DFT results

mBEEF predicts that In2Al2NAs3 (No. 25) ([001] axis strained uniaxially by -1%) has a density of states within about 0.2 eV of the Fermi energy of 0.021 states/eV per atom.
DFT-PBEsol predicts that Hf3Mo2C2N3 (No. 160) (fixed Hf3Cr2C2N3 cell) has a density of states within about 0.2 eV of the Fermi energy of 0.437 states/eV per atom.